PBEsol ΔSCF on r2SCAN+rVV10 geometries run on pristine rhodium (111) substrate, C atom (bonded to 3 H and N; one of 8 alike) of intact adsorbed Sn(NMe2)4, θ = 1.01 nm⁻² (remark: not checked against measurements; partly dissociated, with a bond stretched by over 18%; at best metastable, as a reacted form is lower; the hole is probably overscreened in this small cell; a charge-transfer final state, so the main line may lie higher) finished: work-function-corrected C 1s binding energy shift (adsorbate-free surface Φ added) from C bonded to 3 H and N in tetrakis(dimethylamido)tin(IV) vapour = -0.50 eV
GGA-PBEsol run on RbAu5 [P6/mmm, No. 191], r²SCAN geometry finished: resistivity–mean free path product for transport along a, constant-λ approximation = 22.6 ×10⁻¹⁶ Ω m², resistivity–mean free path product for transport along c, constant-λ approximation = 14.9 ×10⁻¹⁶ Ω m², resistivity × mean free path (constant MFP, based on direction-averaged conductivity) = 19.3 ×10⁻¹⁶ Ω m²
r²SCAN run on an O vacancy in amorphous In-Ga-Zn oxide (In:Ga:Zn = 2:1:3), 162-atom sample no. 6 (remark: a learned potential made the glass; not checked against measurements; the RPA puts such levels lower in energy) finished: CTL (+2/0) depth from the CBM, most stable site at each charge = -0.58 eV
r2SCAN on r2SCAN+rVV10 geometries run on Si(100)-(2×1), with one H on each dimer atom, O atom (in C5H9O2; bonded to C, and to Si of the surface; accepting an H bond from O) of reacted acetylacetone (enol) (turned into C5H9O2 (with H from the slab, on Si)), coverage 0.85 per nm² (remark: other products may be lower) finished: ground-state Bader charge of O = -1.38 e, atoms-in-molecules (AIM) charge on O with the core vacancy present and its charge counted = -0.82 e, Bader electron gain ΔN of the adsorbate in response to core ionization (overestimates the transferred charge) = 0.20
r²SCAN run on dangling bond of Ge3≡Ge• type near the Ge(001)/GeO2 interface, 1.5 Å into the Ge from interface 2, total charge 0, reaction: Ge-H → bare Ge + H in a nearby bond (remark: one path at one site in one model; not checked against measurements) finished: forward activation energy = 1.95 eV, reverse activation energy = 0.64 eV, energy change of the reaction (products minus reactants) = 1.31 eV
r2SCAN+rVV10 run on amorphous SiO2 surface with an OH density of 4.1 nm⁻², reaction O-H* + Si(nPr)Cl3 → O-Si(nPr)Cl2* + HCl (first ligand exchange), periodic surface cell, 1.45 nm² (remark: one patch of a glass that a learned potential made) finished: TS distance between the H and Cl atoms that become bonded = 2.52 Å, TS distance between the Si and O atoms that become bonded = 1.91 Å, TS distance between the H and O atoms that become bonded = 1.44 Å, TS bond length of the shorter of the two O–H bonds that are cleaved = 0.98 Å, transition-state interatomic distance of the O–H bond broken in the reaction, larger of two values = 1.04 Å, transition-state interatomic distance of the Si–Cl bond broken in the reaction = 2.33 Å
r2SCAN+rVV10 run on clean (111) surface of copper, tetrakis(dimethylamido)hafnium adsorbed on a full inhibitor layer of pyrrole (bound by pyrrole → C4H4N* + ½ H2; 4.0 per nm²), simulation cell cross-section 1.48 nm² finished: d(H_mol···C_inh), shortest = 2.63 Å, precursor Hf height above the top non-hydrogen atom of the undisturbed layer = 2.5 Å, sum of the Bader net atomic charges over the adsorbed molecule = 0.07 e
PBE0-D4//rev-vdW-DF2 run on solid Ti(C5H4tBu)2Cl2, molecular P21 phase with a 2-formula-unit primitive cell (remark: the same calculation in rev-vdW-DF2 missed its lab check on differences between like compounds) finished: magnitude of the static lattice energy (vibrations neglected) = 124.4 kJ mol⁻¹, latent heat of sublimation at 298 K, estimated by subtracting 2RT from the static energy = 119.5 kJ mol⁻¹, static sublimation energy (D4 dispersion term only) = 118.4 kJ mol⁻¹
PBE0-D3(BJ) run on gas-phase reaction Cu(dmap)2 + HF → CuF(dmap) + Hdmap, dmap: 1-dimethylamino-2-propoxo (remark: not checked against measurements; the saddle lies below the separated products; the reactants first form a complex; the barrier from the reactants' complex may be much higher) finished: one-step activation enthalpy at 298 K relative to the separated reactants = -56.8 kJ mol⁻¹, ΔS‡ (298 K, 1 bar), one step, relative to separated reactants = -151 J/(mol K)
rev-vdW-DF2 run on CH2N(a) → CH2(a) + N(a) step on an ε-TaN(10-11) slab terminated by N (remark: not checked against measurements) finished: ΔE_rxn (species adsorbed separately) = -0.35 eV
r2SCAN with a full core hole run on amorphous InGaZnO4, random O atom, defect-free (remark: such values missed their lab check; a learned potential made the glass) finished: 7-site average of the K-shell photoabsorption threshold Eth of O in a coordination environment of 1 In, 1 Ga and 2 Zn (0.25 Mb crossing, 1 eV smearing, calibrated to the experimental ZnO peak position) = 532.27 eV, mean O K-edge centroid energy for 64 sites (528–548 eV window, 1 eV broadening, calibrated against the experimental ZnO peak) = 538.56 eV, center of gravity of the O K-edge absorption spectrum between 528 and 548 eV (broadened by 1 eV, calibrated against the measured peak of ZnO, lowest of 64 sites) = 537.96 eV, normalized first moment of the O K-edge XAS over 528–548 eV (1 eV broadening, energy axis aligned to the experimental ZnO peak, highest of 64 sites) = 539.22 eV, 1σ(E_centroid) for O K-edge XAS over 64 sites = 0.27 eV, normalized first moment of the O K-edge XAS (528 to 548 eV, 1 eV broadening, aligned to the measured ZnO peak), averaged across the 5 sites with bonds to 2 Ga and 1 Zn = 538.68 eV
optB88-vdW//rev-vdW-DF2 run on elementary step MoBr2* + H* → MoBr* + HBr* on β-Mo2N(001) with mixed Mo/N termination (remark: this method puts whole depositions too far uphill) finished: ΔE_rxn (species adsorbed separately) = 2.30 eV